Calculated properties

TASK on r²SCAN geometries gives Nb-doped MgZnO2 (Pmc2₁), 12.5% Nb_Mg, 2.6×10²¹ cm⁻³ (ordered alloy, periodically repeated neutral dopants, lattice constants fixed at the undoped r2SCAN values, no SOC) (remark: not checked against measurements) a share of the conduction band edge on Nb of 25 % and a spin splitting of the conduction band edge (minority minus majority) of 0.178 eV.